FeH (Fm-3m): theory against experiment

Bulk modulus: calculated: r2SCAN 166 GPa | lab: 99 GPa (γ, 300 K, third-order Birch-Murnaghan fit to 12-54 GPa decompression data, extrapolated to zero pressure, XRD compression)